| crystal | symmetry | case | functional | remark | result | expt. |
|---|---|---|---|---|---|---|
| Cd4Se2STe | Cm | - | LDA | - | volume 28.1 Å³/atom | - |
| K2HgTe2 | C2/m | (010) face, 14.1 Å thick film | PBEsol+D3(BJ) | - | electron affinity 3.11 eV | - |
| MnZn3Te4 | P-42m | Cu dopant on a Zn site (site 2 of 2), sublattice concentration 1/12 | r2SCAN | doubtful | net spin moment of the cell 0.407 μB; largest spin moment on one atom 4.453 μB | - |
| PbCd2ZnSe4 | Cm | (010) face, 10.6 Å thick film | HSEsol | - | electron affinity 3.78 eV | - |
| α-Nb2C | Pnma | (010) face, 7.7 Å thick film | r²SCAN+SOC | doubtful: it includes the strain energy of another functional's geometry | surface energy 3.21 J/m2 | - |
| LiAuS2 | C2/m | - | LDA | doubtful: the gap is so narrow that the bands may be crossed or inverted | theoretical band gap 0.06 eV | - |
| La2Pt3PdSn2 | P3m1 | (11-20) surface, 11.5 Å film | rMS-RPBEl | doubtful: it includes the strain energy of another functional's geometry | surface energy 1.05 J/m2 | - |
| Mg3Ru3Ga2B | P31m | Pb substituting for Mg, 1 in 9 | HSE06 | - | density of states within about 0.4 eV of the Fermi level 0.206 states/eV per atom | - |
| NbW2Mo | Fm-3m | - | PET-OMAD-S (machine-learned potential) | - | bulk modulus 250 GPa | - |
| ZnTiO3 | Cmc2_1 | (010) face, 6.8 Å thick film | HSE06 | - | surface energy 0.44 J/m2 | - |
| Sc5AlN6 | Cmmm | (010) face, 6.6 Å thick film | vdW-DF3-opt2 | doubtful: it includes the strain energy of another functional's geometry | surface energy 1.38 J/m2 | - |
| Y4RuPt3 | P4/mmm | neutral Pt vacancy (site 1 of 2), 32-atom cell | r2SCAN | doubtful: the cell, or its vacuum, may be too small for this result | largest shift of a host atom 0.068 Å | - |
| τ4-FeAl3Si2 | Pbcn | Os dopant on a Fe site, sublattice concentration 1/4 | HSE06 | doubtful: it includes the strain energy of another functional's geometry | substitution energy -1.88 eV | - |
| Ta2W | - | (001) surface slab, thickness ≈ 10 Å, Nb substituted for the outermost Ta | PBEsol | - | mean distance to the nearest neighbour 2.726 Å; height between the outermost atoms 7.876 Å; distance from a replaced site to the nearest atom of the rest of the film 2.703 Å | - |
| γ-TiAl | - | Ba dopant on a Ti site, sublattice concentration 1/16 | HSE06 | - | density of states within about 0.4 eV of the Fermi level 0.601 states/eV per atom | - |
| ZrTaSi | P4/nmm | - | PBEsol | - | theoretical band gap 0.00 eV | - |
| Ge7Si4C | Cm | neutral missing Ge atom (site 2 of 7), 36 atoms per supercell | HSE12s | - | density of states within about 0.4 eV of the Fermi level 0.105 states/eV per atom | - |
| beta-NaFeO2-type MgSiN2 | - | B dopant on a Si site, sublattice concentration 1/8 | PBEsol | - | net spin moment of the cell 0.997 μB; largest spin moment on one atom 0.147 μB | - |
| Zn2SbNi3O8 | R-3m | Au dopant on a Zn site, sublattice concentration 1/4 | OFR2 | not the ground state | density of states within about 0.4 eV of the Fermi level 0.288 states/eV per atom; spin polarisation near the Fermi level 88.83 %; net spin moment of the cell 9 μB; largest spin moment on one atom 1.311 μB | - |
| Pb4SnTe5 | Immm | - | r2SCAN | - | volume 34.4 Å³/atom | - |
| SrCaS2O8 | P-3m1 | F dopant on an O site (1-fold site), sublattice concentration 1/24 | PBE0 | doubtful | theoretical widest gap near the Fermi level 3.644 eV | - |
| SrPb3O4 | Pm-3m | - | SCAN | doubtful: the cell and its end members may not have kept one structure | energy of mixing from SrO and PbO in the Fm-3m structure -34.09 meV/atom | - |
| Sr2Ni3 | Immm | (100) face, 4.2 Å thick film | BLYP | doubtful | work function 1.48 eV | - |
| CaCu4Al7Pb | C2 | two dopants in close proximity | r2SCAN | - | density of states within about 0.4 eV of the Fermi level 0.250 states/eV per atom; interaction energy of the pair (negative for attraction) 0.021 eV | - |
| KGaSe2 | C2/c | (001) face, 5.4 Å thick film | HSE06 | - | electron affinity 2.38 eV | - |
| MgRh4Ge6 | I-42m | - | PBEsol | without LO-TO splitting | top optical phonon 301 cm-1 | - |
| LaGa6Al | P4/mmm | Hg substituting for Ga (next to 2 Al and 3 Ga), 1 in 24 | PET-OMat-S (machine-learned potential) | - | substitution energy 0.27 eV | - |
| Pb4SSeTe2 | Pm | neutral S-on-Se antisite, 32 atoms per supercell | HSE06 | - | theoretical widest gap near the Fermi level 0.681 eV; theoretical gap between filled and empty levels 0.681 eV | - |
| TlSe-type TlS | - | (100) face, 3.8 Å thick film | HSE06 | - | theoretical smallest direct gap 2.137 eV | TlS (TlS II, α-NaFeO2 type, R-3m): optical gap 1.0 eV (298 K, high-pressure phase retained at ambient pressure, uncertainty 0.1 eV, optical absorption) |
| Ta3Mn3Co3AlGa2 | Imm2 | - | MACE-MPA-0 (machine-learned potential) | - | transverse speed of sound in a polycrystal 2.899 km/s; elastic Debye temperature 407.9 K | - |
| Ni2CuIn | I-4m2 | (100) face, 9.3 Å thick film | r2SCAN | - | mean distance to the nearest neighbour 2.535 Å; distance between the film's outermost nuclei 7.899 Å; shortest distance between two atoms 2.479 Å | - |
| HfVZrCrN4 | Pmm2 | - | PET-OMat-S (machine-learned potential) | - | elastic Debye temperature 571.0 K | - |